First-principles data

gaseous Ga(NH2)2, name: diamidogallium
functional: ωB97M-V//ωB97X-D3(BJ)
weight of Ga-centered 4s orbitals in the relaxed anion's excess-electron orbital: 40 %
weight of Ga-centered 4p orbitals in the relaxed anion's excess-electron orbital: 25 %
weight of N-centered 2p orbitals in the relaxed anion's excess-electron orbital: 20 %
weight of H-centered 1s orbitals in the relaxed anion's excess-electron orbital: 5 %
fraction of the excess-electron orbital not spanned by the occupied free-atom shells at the anion equilibrium geometry: 7 %
root-mean-square orbital radius r_rms of the excess electron (relaxed anion): 2.0 Å

gaseous GaCl2(NMe3), name: dichloro(trimethylamine)gallium
functional: ωB97M-V//ωB97X-D3(BJ)
weight of Ga-centered 4s orbitals in the relaxed anion's excess-electron orbital: 42 %
weight of Cl-centered 3p orbitals in the relaxed anion's excess-electron orbital: 32 %
weight of Ga-centered 4p orbitals in the relaxed anion's excess-electron orbital: 16 %
root-mean-square orbital radius r_rms of the excess electron (relaxed anion): 2.2 Å